Calculated properties

We ran r2SCAN+rVV10 on rev-vdW-DF2 geometries on an ordered monolayer of the amine C8H19N (R-NH2 → RNH2*, R = octyl) on (111) face of bare silver (4.63 molecules/nm², 1 per cell) (remark: this kind of calculation missed its lab check; such changes were mostly too negative) and found that its change in work function on coating is -2.46 eV.
We ran BEEF-vdW on rev-vdW-DF2 geometries on an ordered monolayer of the amine C4H11N (R-NH2 → RNH2*, R = butyl) on (111) face of bare platinum (3.75 molecules/nm², 1 per cell) (remark: this kind of calculation missed its lab check; such changes were mostly too negative) and found that its change in work function on coating is -3.07 eV.
When an ordered monolayer of the amine C8H19N (R-NH2 → RNH2*, R = octyl) on bare Rh(111) (4.02 molecules per nm², 1 per cell) is calculated with optB88-vdW on rev-vdW-DF2 geometries (remark: this kind of calculation missed its lab check; such changes were mostly too negative; noisy by about 0.05 eV), the change in work function on coating is -2.88 eV.
When an ordered monolayer of the alcohol C10H5F17O (R-OH → RO* + ½ H2, R = 1H,1H,2H,2H-perfluorodecyl) on (111) face of bare aluminum (3.63 molecules/nm², 1 per cell) is calculated with optB88-vdW on rev-vdW-DF2 geometries (remark: this kind of calculation missed its lab check; such changes were mostly too negative; noisy by about 0.05 eV; a thicker slab binds a little more weakly), the change in work function on coating is 0.15 eV.